First-principles data

Pd5Ni5Fe2 (Pmm2), Pmm2 ordering, 67% unlike pairs
functional: BEEF-vdW
remark: doubtful: it includes the strain energy of another functional's geometry
energy relative to the Pmmm order with 67% unlike pairs: 2.661 meV/atom